Calculated properties

Ag5BiO4 (space group #14) by AMSET (on r²SCAN's bands) → μn (photodiode) 3.1 cm²/(V s), μp in the photodiode 2.2 cm²/(V s)